MnFePdSi (F-43m); PBEsol; elastic Debye temperature 423.4 K
Ba2ZrSnO6 (Fm-3m); rigid-ion Morse (force field); elastic Debye temperature 515.6 K
Hf2ZrGeSi2N8 (C2); MACE-MPA-0 (machine-learned potential); elastic Debye temperature 455.0 K
ordered K2Se0.5S0.5 (P4/mmm); PBE; elastic Debye temperature 210.8 K
Ba3SrMn4O12 (P-3m1); SevenNet-l3i5 (machine-learned potential) (remark: not the ground state); elastic Debye temperature 447.0 K
ordered Sc0.6In0.4N (C2/m); PBEsol; elastic Debye temperature 644.2 K
ordered Ba0.5Sr0.5Zr0.5Ti0.5O3 (F-43m); PBE+U; elastic Debye temperature 580.5 K
YInAlN3 (Cm); SevenNet-0 (machine-learned potential); elastic Debye temperature 420.2 K